First-principles data

With r2SCAN+U, we obtain for hexagonal Li8CoO6 (P6_3cm, #185) a maximum local magnetic moment of 2.99 μ_B, a magnetisation μ0M of 0.42 T and a lowest energy among non-FM spin configurations, referenced to FM of 1 meV per magnetic atom.
Calculations on a (112)-oriented surface of monoclinic double perovskite Sr2ScNbO6 with r2SCAN yield a surface energy of 1.35 J m⁻².
Calculations on trigonal Sc2O (P-3m1, #164) with r2SCAN yield a ρ of 3.81 g/cc, an energy above the convex hull of competing phases of 30 meV/atom, a cohesive energy (E_coh) of 5.75 eV/atom and a density of states at the Fermi level of 0.41 per eV per atom.
Calculations on tetragonal Mg2GeSiAs4 (I-4, #82) with r2SCAN+rVV10 yield a r2SCAN phonon thermal conductivity in the a direction at 300 K from Boltzmann transport theory of 15.53 W/m·K, a κL along b at 300 K (r2SCAN, phonon BTE) of 15.53 W/m·K, a lattice thermal conductivity along [001] at 300 K obtained by solving the BTE with r2SCAN force constants of 16.49 W/m·K, a phonon mean free path at 50% cumulative lattice thermal conductivity at 300 K (BTE, r2SCAN) of 219.9 nm, a mean κ_lat at 300 K with no phonon–isotope scattering (r2SCAN phonon BTE) of 16.12 W/m·K and a 4-phonon to total scattering rate ratio for heat-carrying modes (phonon BTE, r2SCAN, 300 K) of 10.5 %.